Simulation summary

Formula; Case; Theory; new Zn-Br bond length in the product [Å]
pristine wurtzite ZnO(10-10); "etch step *Zn + *OH + HBr(g) → *Zn-Br + H2O(g) (HBr turning OH into H2O; once the site has reacted with 1 HBr), in-plane cell area of 1.34 nm²"; r2SCAN+rVV10; 2.46